First-principles data

ferroelectric orthorhombic HfO$_2$, defect pair of a Mg atom occupying a Hf lattice site and a Sc atom occupying a Hf lattice site, charge 0, spin 1/2, about C1 symmetry, nucleus: Hf with 7 O at 2.05 to 2.21 Å, 2.16 Å from the atom with the most spin; r2SCAN on HSE06 geometries (remark: a lower, rearranged state exists; the electron may be partly the host's own; the isotropic part lacks core polarization); isotropic hyperfine coupling constant of ¹⁷⁷Hf -18.2 MHz; dipolar ¹⁷⁷Hf hyperfine coupling constant T (A∥ = a$_{iso}$ + 2T) 0.54 MHz